Computed values

When α-PbO2-type TiO2 with 3 Sb for Ti and 1 Li for Ti in 16 formula units (lowest arrangement found, stress-free) is calculated with r2SCAN+rVV10 (remark: this method missed its lab check; the rutile cell can't hold a distortion that may lower it; these methods wrongly put other TiO2 phases below rutile; the α-PbO2-type cell's phonons weren't tested), the relative phase energy E − E(rutile) is 2.7 meV per formula unit.
When (Ga, Sb) co-doped anatase TiO2 (1 Ga_Ti + 1 Sb_Ti in 16 f.u.) (most stable of the configurations tested, unstressed) is calculated with DFT-PBEsol (remark: the same calculation in r2SCAN+rVV10 missed its lab check; these methods wrongly put other TiO2 phases below rutile), the relative phase energy E − E(rutile) is -23.5 meV per formula unit.
We ran HSE06 on r2SCAN+rVV10 geometries on α-PbO2-type TiO2 with 1 Sr for Ti and 2 Ta for Ti in 16 formula units (lowest arrangement found, stress-free) (remark: the same calculation in r2SCAN+rVV10 missed its lab check; the rutile cell can't hold a distortion that may lower it; the α-PbO2-type cell is partly reconstructed; these methods wrongly put other TiO2 phases below rutile; the α-PbO2-type cell's phonons weren't tested) and found that its relative phase energy E − E(rutile) is -41.4 meV per formula unit.
When vanadium- and nitrogen-doped TiO2 anatase (1 V in place of titanium and 1 N in place of oxygen in 16 formula units) (most stable of the configurations tested, unstressed) is calculated with DFT (LDA) (remark: the same calculation in r2SCAN+rVV10 missed its lab check; these methods wrongly put other TiO2 phases below rutile), the relative phase energy E − E(rutile) is -29.3 meV per formula unit.